According to LDA, Hf0.5Zr0.5O2 (polar orthorhombic, No. 29) doped with Y on 6.25% of cation sites and H on 3.12% of anion sites (0 GPa, one Hf15Zr15Y2O62H2 quasirandom supercell, lowest of the unconstrained ferroelectric switching paths found, 32 formula units) (remark: not checked against measurements) has a switching barrier of 44.9 meV per formula unit. According to r²SCAN+rVV10, (Li, P)-codoped w-AlN with Li on 4.17% and P on 4.17% of cation sites (cell relaxed to zero stress, single Al44Li2P2N48 SQS, all units switched together via the layered hexagonal phase) (remark: not checked against measurements) has a switching barrier of 224.7 meV per formula unit, an energy of the reversed state relative to the start, with the dopants left in place of 3.8 meV per formula unit and a spontaneous polarization (half the charge switched along c) of 135.9 μC/cm². According to PBEsol, polar o-phase (Pca21) Hf0.5Zr0.5O2 containing uncompensated O vacancies at a site concentration of 3.12% ((111) thin film, in-plane biaxial strain +2%, one Hf16Zr16O62 quasirandom supercell, homogeneous ferroelectric switching with the path passing through the tetragonal polymorph) (remark: not checked against measurements; the tetragonal structure is distorted) has a switching barrier of 53.0 meV per formula unit, an energy of the reversed state relative to the start, with the dopants left in place of -3.3 meV per formula unit and a spontaneous polarization (half the charge switched along c) of 51.2 μC/cm².